Compound & Theory & Remark & Electron barrier [eV] & Hole barrier [eV] \\
\hline
C15 NdMg2(110) deposited on cubic Gd3Ga5O12(110) & r2SCAN+rVV10 with HSE06 band edges & this method failed a lab check: a barrier's change between two metals on one substrate; 4f levels left out & 1.02 & 4.18 \\
P63/mmc PtSn(10-11) on P63/m LaBr3(10-10) & r2SCAN+rVV10 with HSE06 band edges & this method failed a lab check: a barrier's change between two metals on one substrate & 1.48 & 2.92 \\